First-principles data

## 4H-SiC [P63mc]
DFT-LDA results
mean electron mass: 0.36 m_e
observed: electron mass = 0.36 m_e (4H, conductivity)

## rock-salt TaC [Fm-3m]
DFT (PBEsol) results
density of states within about 0.2 eV of the Fermi level: 0.310 states/eV per atom
mean Fermi velocity: 9.592 10⁵ m/s

## Ge3PbSn4 [P3m1, no. 156]
AM05 results
calculated band gap: 0.0 eV

## CdSe2Zn [P3m1, no. 156]
DFT (PBEsol) results
remark: doubtful: the differences between the cells may be largely numerical noise or rounding
mean electron mass: 0.07 m_e